Simulation summary

formula	method	remark	result
rhombohedral RbTbSe$_{2}$(0001) covered by hexagonal copper(II) sulfide (0001)	r²SCAN+rVV10	this method failed a lab check: work of separation	separation work 0.51 J m-2
hexagonal YGa$_{2}$(10$\bar{1}$1) covered by cubic YPt$_{3}$(110)	r²SCAN+rVV10	-	separation work 4.11 J m-2; minimum distance across the interface d$_{min}$ 2.38 angstrom; ΔΦ (YPt$_{3}$ relative to YGa$_{2}$) 0.85 eV